[EV93] tetragonal HgAl2S4 (space group I-4): theoretical largest energy gap near the Fermi level = 2.579 eV, theoretical HOMO-LUMO energy gap ΔE_HL = 2.579 eV
[r2SCAN meta-GGA] orthorhombic TiMo3Te8 (space group Pmm2), Bi substituting for Te (Bi_{Te}) (site 3 of 4), 1 out of 16: density of states within about 0.4 eV of the Fermi energy = 0.387 states/eV per atom
[PBEsol+DMFT] Zr3NbGa2C2 (space group P3m1): theoretical energy gap = 0.00 eV
[HSE06 hybrid DFT] rhombohedral HNiOCl (010) (space group R3m), 9.7 Å thick film: E_vac − E_CBM = 3.61 eV
[r2SCAN meta-GGA] tetragonal Zr3Mn2Zn (110) (space group P4/mmm), 4.5 Å thick film: total magnetic moment per atom = 0.47 μ_B/atom
[PET-OMat-S (machine-learned potential)] Ti2Sn (space group P63/mmc), Hf substituting for Ti (14-fold site), 1 in 24: substitution energy E_sub = -0.01 eV
[r2SCAN meta-GGA] hexagonal Sc3IrGa2Al3 (10-10) (space group P-62m), 23.0 Å thick film: density of states within about 0.2 eV of the Fermi energy = 0.430 states/eV per atom
[r2SCAN meta-GGA] tetragonal TaVW4 (space group P4/mmm): length of lattice vector a = 3.155 Å, unit cell dimension c = 9.476 Å
[DFT (PBEsol)] cubic Hf6Al2N (111) (space group Fm-3m), 20.1 Å thick film: WF = 4.30 eV
[Stillinger-Weber (force field)] Zn2Cd2SSe2Te (space group Amm2): isotropic shear modulus μ (Hill approximation) = 31.84 GPa, E_VRH = 81.96 GPa, Γ-point frequency of the computational cell's topmost phonon branch = 403.4 cm^-1, mixing energy relative to Cd4SSe2Te and Zn4SSe2Te in the Amm2 structure = 17.39 meV per atom, polycrystalline Poisson's ratio ν (Hill average) = 0.287, longitudinal sound speed in the polycrystalline material = 4.441 km s⁻¹
[GAM] tetragonal Ba5Ga (110) (space group P4/mmm), 11.7 Å thick film: density of states within about 0.2 eV of the Fermi energy = 1.537 states/eV per atom
[vdW-DF3-opt1] tetragonal SrSc4Zn5 (110) (space group P4/mmm), 9.6 Å thick film: WF = 3.62 eV
[HSE12] YPd3Au4 (space group I4/mmm), (100) surface, 4.1 Å film (remark: doubtful): density of states within about 0.2 eV of the Fermi energy = 0.296 states/eV per atom
[SOGGA] cubic WIr3 (111) (space group Pm-3m), 6.7 Å thick film: surface energy σ = 2.94 J/m^2
[r2SCAN+SOC] cubic CaLaCuGa (110) (space group F-43m), 12.8 Å thick film: WF = 3.07 eV
[WC] AlSnO3 (space group P-31m), Cd substituting for Al, 1 in 6 (remark: doubtful: it includes the strain energy of another functional's geometry): substitution energy E_sub = 7.68 eV
[r2SCAN+rVV10] cubic copper cobaltite (CuCo2O4) (space group Fd-3m), neutral missing Co atom (V_{Co}), cell size N_atoms = 28: density of states within about 0.4 eV of the Fermi energy = 0.519 states/eV per atom, spin polarization near E_F = -55.29 %, total spin magnetic moment of the cell = 6.986 μB, maximum spin magnetic moment on a single atom = 0.552 μB
[r2SCAN meta-GGA] tetragonal silver(II) fluoride (AgF2) (space group I4/mcm), (101) face, 3.7 Å thick film: WF = 6.97 eV
[r2SCAN meta-GGA] UO2Cl, two-dimensional structure: total magnetic moment per atom = 0.25 μ_B/atom
[DFT-LDA] B11 TiAu (space group P4/nmm), Re substituting for Ti (Re_{Ti}), 1 out of 16 (remark: doubtful: it includes the strain energy of another functional's geometry): substitution energy E_sub = 1.57 eV
[r2SCAN+rVV10] orthorhombic ScAuO3 (space group Cmmm), neutral Li at an interstitial site (Li_{i}), 30 atoms per supercell, pure elements as reference: E_f = -2.10 eV
[r2SCAN+D3(BJ)] monoclinic bismuth pyrotitanate (Bi2Ti2O7) (space group C2/m), (110) face, 11.2 Å thick film: E_vac − E_CBM = 3.29 eV
[r2SCAN+SOC] orthorhombic CuBiSe2 (space group Pnma), As substituting for Se (As_{Se}) (4-fold site), 1 out of 16 (remark: doubtful: it includes the strain energy of another functional's geometry): substitution energy E_sub = 0.91 eV
[HSE12s] tetragonal double perovskite strontium zinc tungstate (100), 5.5 Å thick film: theoretical minimum direct band gap = 4.818 eV